Computed values

SnPt₄S₁₀ (No. 2), Rh_Pt center (site 2 of 2), 1/8 substitution by DFT-PBEsol (remark: doubtful: it includes the strain energy of another functional's geometry) => ΔE_sub 0.20 eV
SrPb2O2Cl2 (C2/m) by DFT (LDA) => V/N 22.5 Å^3/atom
Y₃Pd₂ (No. 127) by r2SCAN+D3(BJ) => V/N 23.7 Å^3/atom
BaPdIn (C2/m) by r2SCAN+SOC => N(E) within ~0.2 eV of E_F 0.625 states/eV per atom
Sc₄ZrRu₅ (No. 123), (1 1 0)-oriented surface, thickness t = 4.5 Å by HISS => N(E) within ~0.2 eV of E_F 0.602 states/eV per atom
BaSrCrNbO₆ (No. 216) by PBEsol+U (remark: not the ground state; doubtful: the cell and its end members may not have kept one structure) => mixing energy relative to Ba₂CrNbO₆ and Sr₂CrNbO₆ in the Fm3̄m structure 6.293 meV/atom
TaNiSi (No. 62), neutral Ni_Ta center, 24 atoms per supercell, pure elements as reference by DFT-HSE06 (remark: doubtful: it includes the strain energy of another functional's geometry) => defect formation enthalpy ΔH_f 1.57 eV
Nb2Ni3Si (P63/mmc), (10-10) surface, 8.3 Å film by DFT-PBEsol => N(E) within ~0.2 eV of E_F 1.293 states/eV per atom